monoclinic LaCuMnSe3 (space group P21/m, #11) by r2SCAN -> electrons per atom (filled shells, La 5d) 1.8, electrons per atom (filled shells, La 4f) 0.2, band centre from the valence band top (filled shells, La 4f) -1.73 eV, electrons per atom (filled shells, Cu 3d) 9.7, band centre from the valence band top (filled shells, Cu 3d) -2.16 eV, electrons per atom (filled shells, Mn 3d) 5.3
cubic YTi2Al20 (space group Fd-3m, #227) by r2SCAN -> electrons per atom (filled shells, Y 4d) 2.4, band centre from the Fermi level (filled shells, Y 4d) -3.06 eV, electrons per atom (filled shells, Ti 3d) 3.4, band centre from the Fermi level (filled shells, Ti 3d) -2.05 eV, electrons per atom (filled shells, Al 3p) 2.1, band centre from the Fermi level (filled shells, Al 3p) -4.12 eV
orthorhombic Rb2MnFeCl6 (space group Immm, #71) by r2SCAN+U+rVV10 -> electrons per atom (filled shells, Rb 4p) 6.0, band centre from the valence band top (filled shells, Rb 4p) -9.54 eV, electrons per atom (filled shells, Mn 3d) 5.2, band centre from the valence band top (filled shells, Mn 3d) -3.11 eV, electrons per atom (filled shells, Fe 3d) 6.2, band centre from the valence band top (filled shells, Fe 3d) -3.57 eV
orthorhombic HfTiAs2Te2 (space group Imm2, #44) by r2SCAN -> electrons per atom (filled shells, Hf 5d) 3.1, band centre from the Fermi level (filled shells, Hf 5d) -2.91 eV, electrons per atom (filled shells, Ti 3d) 2.9, band centre from the Fermi level (filled shells, Ti 3d) -1.94 eV, electrons per atom (filled shells, As 4s) 1.7, band centre from the Fermi level (filled shells, As 4s) -11.00 eV
hexagonal Co (space group P6/mmm, #191) by r2SCAN -> electrons per atom (filled shells, Co 3d) 7.8, band centre from the Fermi level (filled shells, Co 3d) -2.74 eV
tetragonal MnGaSn (space group I4/mmm, #139) by r2SCAN -> electrons per atom (filled shells, Sn 5s) 1.4, band centre from the Fermi level (filled shells, Sn 5s) -7.34 eV, electrons per atom (filled shells, Sn 5p) 2.6, band centre from the Fermi level (filled shells, Sn 5p) -3.36 eV
monoclinic C8H4F4N2O4 (space group C2/c, #15) by r2SCAN+rVV10 -> electrons per atom (filled shells, N 2p) 1.9, band centre from the valence band top (filled shells, N 2p) -8.00 eV, electrons per atom (filled shells, F 2p) 5.2, band centre from the valence band top (filled shells, F 2p) -6.04 eV
MgCdTeSe (space group Cc) by r2SCAN+rVV10 -> electrons per atom (filled shells, Se 4p) 5.3, band centre from the valence band top (filled shells, Se 4p) -2.07 eV
AgMgIrF6 (space group P-31c) by r2SCAN -> electrons per atom (filled shells, Ag 4d) 10, band centre from the valence band top (filled shells, Ag 4d) -1.35 eV, electrons per atom (filled shells, Ir 5d) 7.0, band centre from the valence band top (filled shells, Ir 5d) -1.87 eV, electrons per atom (filled shells, F 2p) 5.7, band centre from the valence band top (filled shells, F 2p) -5.33 eV
tetragonal ScAl2Sn (space group I4/mmm, #139) by r2SCAN -> electrons per atom (filled shells, Sn 5p) 2.6, band centre from the Fermi level (filled shells, Sn 5p) -3.52 eV
HgWO4 (space group C2/c) by r2SCAN -> electrons per atom (filled shells, Hg 5d) 9.8, band centre from the valence band top (filled shells, Hg 5d) -4.94 eV, electrons per atom (filled shells, W 5d) 3.1, band centre from the valence band top (filled shells, W 5d) -4.09 eV, electrons per atom (filled shells, O 2p) 4.9, band centre from the valence band top (filled shells, O 2p) -2.76 eV
rhombohedral KPO2NH (space group R-3, #148) by r2SCAN -> electrons per atom (filled shells, K 3p) 6.0, band centre from the valence band top (filled shells, K 3p) -10.95 eV, electrons per atom (filled shells, P 3p) 1.3, band centre from the valence band top (filled shells, P 3p) -5.10 eV, electrons per atom (filled shells, O 2p) 5.1, band centre from the valence band top (filled shells, O 2p) -1.90 eV
orthorhombic HfTiZn3 (space group Cmcm, #63) by r2SCAN -> electrons per atom (filled shells, Hf 5d) 3.7, band centre from the Fermi level (filled shells, Hf 5d) -2.03 eV, electrons per atom (filled shells, Ti 3d) 3.1, band centre from the Fermi level (filled shells, Ti 3d) -1.18 eV, electrons per atom (filled shells, Zn 3d) 9.9, band centre from the Fermi level (filled shells, Zn 3d) -7.29 eV
tetragonal Ti2NiIr2CuGa2 (space group P-4m2, #115) by r2SCAN -> electrons per atom (filled shells, Cu 3d) 9.7, band centre from the Fermi level (filled shells, Cu 3d) -3.52 eV, electrons per atom (filled shells, Ga 4s) 1.2, band centre from the Fermi level (filled shells, Ga 4s) -7.88 eV, electrons per atom (filled shells, Ga 4p) 2.7, band centre from the Fermi level (filled shells, Ga 4p) -4.08 eV
tetragonal Sr2Ag4Zn3In (space group P-4m2, #115) by r2SCAN -> electrons per atom (filled shells, In 5p) 3.0, band centre from the Fermi level (filled shells, In 5p) -2.39 eV
trigonal Cs2TcF6 (space group P-3m1, #164) by r2SCAN -> electrons per atom (filled shells, Cs 5p) 6.0, band centre from the valence band top (filled shells, Cs 5p) -6.54 eV, electrons per atom (filled shells, Tc 4d) 4.5, band centre from the valence band top (filled shells, Tc 4d) -3.14 eV, electrons per atom (filled shells, F 2p) 5.6, band centre from the valence band top (filled shells, F 2p) -3.85 eV
NaCl-type TmN by r2SCAN -> electrons per atom (filled shells, Tm 5d) 1.4, band centre from the valence band top (filled shells, Tm 5d) -2.23 eV, electrons per atom (filled shells, N 2p) 4.2, band centre from the valence band top (filled shells, N 2p) -2.01 eV
monoclinic Na2ScPuS4 (space group P2/m, #10) by r2SCAN -> electrons per atom (filled shells, Sc 3d) 1.5, electrons per atom (filled shells, Pu 6d) 2.1, electrons per atom (filled shells, Pu 5f) 5.3, band centre from the valence band top (filled shells, Pu 5f) -0.67 eV, electrons per atom (filled shells, S 3p) 4.8, band centre from the valence band top (filled shells, S 3p) -3.07 eV
KMnAlF6 (space group Pnma) by r2SCAN+U -> electrons per atom (filled shells, F 2p) 5.7, band centre from the valence band top (filled shells, F 2p) -4.56 eV
LaMgPd2Al (space group P4/nmm) by r2SCAN -> electrons per atom (filled shells, Al 3p) 2.1, band centre from the Fermi level (filled shells, Al 3p) -2.62 eV
trigonal Cs3RbMn2I8 (space group P-3m1, #164) by r2SCAN+U+rVV10 -> electrons per atom (filled shells, Cs 5p) 6.0, band centre from the valence band top (filled shells, Cs 5p) -7.73 eV, electrons per atom (filled shells, Rb 4p) 6.0, band centre from the valence band top (filled shells, Rb 4p) -10.02 eV, electrons per atom (filled shells, Mn 3d) 5.3, band centre from the valence band top (filled shells, Mn 3d) -3.38 eV
Li3Sr2Br7 (space group Cmc21) by r2SCAN+rVV10 -> electrons per atom (filled shells, Br 4p) 5.8, band centre from the valence band top (filled shells, Br 4p) -1.55 eV
MnSb2O6Se (space group C2/c) by r2SCAN+U -> electrons per atom (filled shells, Mn 3d) 5.1, band centre from the valence band top (filled shells, Mn 3d) -2.88 eV, electrons per atom (filled shells, Sb 5s) 1.6, band centre from the valence band top (filled shells, Sb 5s) -6.72 eV, electrons per atom (filled shells, Sb 5p) 1.5, band centre from the valence band top (filled shells, Sb 5p) -3.99 eV
monoclinic AgMg(SO4)2 (space group P21/c, #14) by r2SCAN -> electrons per atom (filled shells, Ag 4d) 9.4, band centre from the valence band top (filled shells, Ag 4d) -2.76 eV, electrons per atom (filled shells, S 3p) 1.2, band centre from the valence band top (filled shells, S 3p) -6.76 eV, electrons per atom (filled shells, O 2p) 4.9, band centre from the valence band top (filled shells, O 2p) -3.56 eV
hexagonal Pt2GaSi2 (space group P63/mmc, #194) by r2SCAN -> electrons per atom (filled shells, Pt 5d) 8.9, band centre from the Fermi level (filled shells, Pt 5d) -4.71 eV, electrons per atom (filled shells, Ga 4s) 1.3, band centre from the Fermi level (filled shells, Ga 4s) -6.50 eV, electrons per atom (filled shells, Ga 4p) 2.2, band centre from the Fermi level (filled shells, Ga 4p) -3.79 eV
SrLa2Co3O9 (space group P-1) by r2SCAN+U -> electrons per atom (filled shells, La 5d) 1.1, band centre from the valence band top (filled shells, La 5d) -3.08 eV, electrons per atom (filled shells, La 4f) 0.2, band centre from the valence band top (filled shells, La 4f) -2.15 eV, electrons per atom (filled shells, Co 3d) 6.9, band centre from the valence band top (filled shells, Co 3d) -4.26 eV
tetragonal Ti12ZnIn3 (space group P4/mmm, #123) by r2SCAN -> electrons per atom (filled shells, Ti 3d) 2.9, band centre from the Fermi level (filled shells, Ti 3d) -1.45 eV, electrons per atom (filled shells, Zn 3d) 9.9, band centre from the Fermi level (filled shells, Zn 3d) -6.97 eV, electrons per atom (filled shells, In 5s) 1.2, band centre from the Fermi level (filled shells, In 5s) -6.40 eV
orthorhombic V5Fe (space group Cmmm, #65) by r2SCAN -> electrons per atom (filled shells, V 3d) 4.0, band centre from the Fermi level (filled shells, V 3d) -1.54 eV, electrons per atom (filled shells, Fe 3d) 6.9, band centre from the Fermi level (filled shells, Fe 3d) -2.17 eV
monoclinic Sr6Y2Ga4O15 (space group C2, #5) by r2SCAN -> electrons per atom (filled shells, Y 4d) 1.3, band centre from the valence band top (filled shells, Y 4d) -2.03 eV, electrons per atom (filled shells, Ga 4s) 0.5, band centre from the valence band top (filled shells, Ga 4s) -4.84 eV, electrons per atom (filled shells, Ga 4p) 0.8, band centre from the valence band top (filled shells, Ga 4p) -2.58 eV
tetragonal LaNiPdSnAs (space group P4/nmm, #129) by r2SCAN -> electrons per atom (filled shells, Pd 4d) 9.3, band centre from the Fermi level (filled shells, Pd 4d) -3.10 eV, electrons per atom (filled shells, Sn 5s) 1.4, band centre from the Fermi level (filled shells, Sn 5s) -7.69 eV, electrons per atom (filled shells, Sn 5p) 2.8, band centre from the Fermi level (filled shells, Sn 5p) -2.63 eV
C10H4Ba2O9 (space group C2/c) by r2SCAN+rVV10 -> electrons per atom (filled shells, Ba 5p) 6.0, band centre from the valence band top (filled shells, Ba 5p) -10.56 eV, electrons per atom (filled shells, H 1s) 0.5, band centre from the valence band top (filled shells, H 1s) -6.01 eV, electrons per atom (filled shells, C 2p) 2.4, band centre from the valence band top (filled shells, C 2p) -5.07 eV
hexagonal Sc3CoIr2Sn3 (space group P-62m, #189) by r2SCAN -> electrons per atom (filled shells, Sc 3d) 1.9, band centre from the Fermi level (filled shells, Sc 3d) -2.22 eV, electrons per atom (filled shells, Co 3d) 8.0, band centre from the Fermi level (filled shells, Co 3d) -1.79 eV, electrons per atom (filled shells, Ir 5d) 8.1, band centre from the Fermi level (filled shells, Ir 5d) -2.56 eV